Calculated properties

At the r2SCAN+rVV10 level, Hf(MeCp)2Me(OMe) adsorbed on bare β-Mo2N(001) (molecular adsorbate, areal density 0.69 nm⁻²) (remark: partly dissociated, with a bond stretched by over 18%; the surface is metastable, as it has a lower form) shows a shortest Hf(adsorbate)-Mo(surface) bond length of 2.91 Å, a shortest Hf(adsorbate)-N(surface) bond length of 2.37 Å and a largest adsorption-induced change in Hf-C bond length of 1.754 Å.